Calculated properties

Task: estimate the DFT-r2SCAN result for Ce4O4S3 (space group Pbam, No. 55).
Answer: density of states at the Fermi level 1.19 per eV per atom

Q: What does DFT-r2SCAN give for BaCr2S3 (space group Cmcm, No. 63)?
A: The density of states at the Fermi level is 0.21 per eV per atom.

Task: estimate the DFT-r2SCAN result for Y8NiSn2 (space group C2/m, No. 12).
Answer: density of states at the Fermi level 0.78 per eV per atom

Task: estimate the DFT-r2SCAN result for HfZr8Co2 (space group P-1, No. 2).
Answer: density of states at the Fermi level 0.93 per eV per atom

Q: What does DFT-r2SCAN give for MgRh4Zn2Sn (space group P4/mmm, No. 123)?
A: The density of states at the Fermi level is 0.30 per eV per atom.

Q: What does DFT-r2SCAN give for Ca2Ni6GeC (space group R-3m)?
A: The density of states at the Fermi level is 0.41 per eV per atom.

Task: estimate the DFT-r2SCAN result for FeNi14P (space group P4/mmm, No. 123).
Answer: density of states at the Fermi level 1.13 per eV per atom

Task: estimate the DFT-r2SCAN result for YScAgAl (space group F-43m, No. 216).
Answer: density of states at the Fermi level 0.59 per eV per atom

Q: What does DFT-r2SCAN give for Cu6Au2Zn3 (space group P-1, No. 2)?
A: The density of states at the Fermi level is 0.34 per eV per atom.

Q: What does DFT-r2SCAN give for MnFe2 (space group I4/mmm, No. 139)?
A: The density of states at the Fermi level is 0.58 per eV per atom.

Task: estimate the DFT-r2SCAN result for Zr2Co2Ge (space group C2/c).
Answer: density of states at the Fermi level 0.78 per eV per atom

Task: estimate the DFT-r2SCAN result for Sc2HfZrAs4 (space group P2/m).
Answer: density of states at the Fermi level 0.42 per eV per atom

Task: estimate the DFT-r2SCAN result for Rh4Cu3 (space group I4/mmm).
Answer: density of states at the Fermi level 1.08 per eV per atom

Task: estimate the DFT-r2SCAN result for La2Cu4InSn3 (space group P-4m2, No. 115).
Answer: density of states at the Fermi level 0.38 per eV per atom

Task: estimate the DFT-r2SCAN result for Y2Co2Ga3 (space group C2/m, No. 12).
Answer: density of states at the Fermi level 0.60 per eV per atom

Q: What does DFT-r2SCAN give for SrIrPdAl2 (space group P4/nmm)?
A: The density of states at the Fermi level is 0.46 per eV per atom.

Q: What does DFT-r2SCAN give for Mo2Co6P3 (space group Pmmn, No. 59)?
A: The density of states at the Fermi level is 0.70 per eV per atom.

Q: What does DFT-r2SCAN give for Co2Te3 (space group R-3c)?
A: The density of states at the Fermi level is 0.29 per eV per atom.

Q: What does DFT-r2SCAN give for Mn4Co3 (space group R-3, No. 148)?
A: The density of states at the Fermi level is 0.56 per eV per atom.

Q: What does DFT-r2SCAN give for MgFe2RuC (space group P4/mmm, No. 123)?
A: The density of states at the Fermi level is 0.32 per eV per atom.

Q: What does DFT-r2SCAN give for HfNiRhAl (space group F-43m, No. 216)?
A: The density of states at the Fermi level is 0.31 per eV per atom.

Task: estimate the DFT-r2SCAN result for BaMgPdGa2 (space group Imm2, No. 44).
Answer: density of states at the Fermi level 0.41 per eV per atom

Task: estimate the DFT-r2SCAN result for Sc3FeAu2 (space group P4/mmm).
Answer: density of states at the Fermi level 0.77 per eV per atom

Q: What does DFT-r2SCAN give for La3Ni6Zn2 (space group Im-3m, No. 229)?
A: The density of states at the Fermi level is 0.57 per eV per atom.